First-principles data

Crystal & Symmetry & System & Method & Remark & Result \\
\hline
Co2Pt2PdNi & P4mm & +0.75% biaxial strain in the (001) plane & AM05 & - & calculated band gap Eg 0.0 eV \\
BeCdSiO4 & I-4, No. 82 & fixed BeCdGeO4 cell & GW (G₀W₀@r2SCAN) & - & calculated band gap Eg 5.1 eV \\
ScMnNS & P4/mmm & - & hybrid DFT (HSE06) & - & net magnetic moment μ 1.2 μ_B/atom \\
CoNi3Ag4 & R3m, No. 160 & - & PBEsol+DMFT & - & maximum dynamically screened moment of a d shell in the paramagnetic state 1.727 μ_B; maximum equal-time d-shell moment 1.911 μ_B \\
Fe8CoNi & P3m1, No. 156 & - & rMS-RPBEl & doubtful: it includes the strain energy of another functional's geometry & E_form 0.1 eV atom⁻¹ \\
RuNiCu5Al & Pmm2, No. 25 & - & PBEsol+DMFT & - & calculated band gap Eg 0.0 eV \\
HfZr3Pb2As2 & P3m1, No. 156 & - & DFT (PBEsol) & - & average volume per atom 22 Å3/atom \\
Na2Ta2Se3S & P3m1, No. 156 & - & MS-B86bl & - & average electron effective mass 0.51 m_0 \\
ScHfAl4 & F-43m, No. 216 & - & AM05 & - & DOS within ~0.2 eV of EF 0.343 states/eV per atom \\
Rh6FeCuGa8 & I4/mmm, No. 139 & - & DFT (PBEsol) & - & DOS within ~0.4 eV of EF 0.409 states/eV per atom; spin polarisation near the Fermi level -1.20 %; maximum atom-resolved spin moment 1.433 μ_B \\
Na2MgSnSSe3 & Cm, No. 8 & - & MS0 & doubtful & orientationally averaged effective hole mass (harmonic average) 1.222 m_0 \\
Fr3KBr4 & Cmmm, No. 65 & uniaxial strain ε = -1.5% along [010] & hybrid DFT (HSE06) & - & average electron effective mass 0.35 m_0 \\
HfFeMg4 & F-43m, No. 216 & - & DFT (PBEsol) & not the ground state; without LO-TO splitting & highest phonon wavenumber at q = 0 (without LO–TO splitting) 485 cm⁻¹ \\
TiAg & I41/amd, No. 141 & - & EAM (force field) & - & θD from elastic constants 263.0 K \\
AlGa4NP4 & P1, No. 1 & biaxial ε∥ = -0.8%, (001) plane & PET-OMAD-S (machine-learned potential) & - & average volume per atom 18 Å3/atom \\
stannite Cu2ZnGeSe4 & I-42m & +2.25% biaxial strain in the (110) plane, other dimensions held & DFT (PBEsol) & - & energy relative to the unstrained structure 10.29 meV atom⁻¹; mean in-plane stress σ∥ (positive = tensile) 3.266 GPa \\
Sc2Al3SiGe & P1, No. 1 & - & r2SCAN+D3(BJ) & - & average volume per atom 17 Å3/atom \\
RuCu5Pd3 & Imm2, No. 44 & - & SevenNet-0 (machine-learned potential) & - & G_VRH 37.46 GPa; VRH Young's modulus 103.9 GPa; Poisson's ratio νH in the Hill approximation 0.387; polycrystalline longitudinal sound velocity 4.473 km/s; transverse wave speed cT in a polycrystalline solid 1.919 km/s; θD from elastic constants 271.9 K \\
ordered NbSe0.5S0.5 & Cm, No. 8 & - & DFT (r2SCAN) & - & DOS within ~0.4 eV of EF 0.613 states/eV per atom \\
SbGaS2Se & Cmc21, No. 36 & - & B1WC & - & calculated lowest direct band-gap energy E_dir 2.342 eV; median energy of optical transitions 5.077 eV \\
La2Fe17 & R-3m, No. 166 & biaxial ε∥ = +2%, (0001) plane & DFT (PBEsol) & - & average volume per atom 13 Å3/atom \\
LaY2Co2B2C3 & I4/mmm, No. 139 & - & DFT (PBEsol) & - & calculated band gap Eg 0.0 eV \\
RbHg2GaTe4 & I222 & - & DFT (PBEsol) & - & lowest q = 0 optical phonon frequency ν_opt (minus sign if imaginary) 18.39 cm⁻¹ \\
C4H2N10O7 & Pc, No. 7 & under 6 GPa & rVV10 & - & longest C bond length in the first coordination shell 1.438 Å; volume change -15.86 % \\
Ca10N4SeS3 & P1, No. 1 & - & hybrid DFT (HSE06) & - & incompressibility 63 GPa \\
Hf6NO & P-3, No. 147 & - & MACE-MPA-0 (machine-learned potential) & - & incompressibility 168 GPa \\
Ba3Mn2O5 & Immm, No. 71 & fixed Ba3Cu2O5 cell & DFT (r2SCAN) & - & DOS within ~0.2 eV of EF 0.133 states/eV per atom; spin polarisation near the Fermi level 4.44 %; maximum atom-resolved spin moment 3.525 μ_B \\
GdAgOTe & P4/nmm & - & DFT (PBEsol) & - & E_form -1.9 eV atom⁻¹ \\
Tl2SnCl6 & Fm-3m, No. 225 & biaxial ε∥ = -1.5%, (001) plane & DFT (LDA) & - & energy relative to the unstrained structure 1.444 meV atom⁻¹; mean in-plane stress σ∥ (positive = tensile) -0.655 GPa \\
Al2TeO6 & P-31m, No. 162 & biaxial ε∥ = -1.5%, (11-20) plane & DFT (PBEsol) & - & calculated band gap Eg 1.8 eV \\
SrAg2GeS2Se2 & P1, No. 1 & biaxial ε∥ = -3%, (010) plane & DFT (r2SCAN) & - & unit-cell parameter a 6.728 Å; lattice constant b 7.475 Å; lattice parameter c 7.612 Å; calculated density 5.188 g/cm³; mean nearest-neighbour (NN) spacing 2.423 Å; minimum first-shell distance around S 2.215 Å \\
SrSi4O9 & P-6c2, No. 188 & fixed BaSi4O9 cell & evGW@r2SCAN & - & calculated lowest direct band-gap energy E_dir 7.784 eV \\